crystal; case; theory; Ag-C internuclear distance to the outgoing ligand in the undissociated reactant [Å]; overall Wiberg-Mayer bond order between the leaving ligand and the rest of the complex; k_rel (relaxed force constant) of the bond undergoing dissociation [N/m]; total Bader charge of the departing ligand in the reactant complex [e]; D_e (frozen fragment geometries) [kJ mol⁻¹]
gas-phase reaction AgCl(CNMe) → AgCl + CNMe; CNMe: methyl isocyanide; PBE0-D3(BJ); 2.009; 0.51; 166; 0.14; 169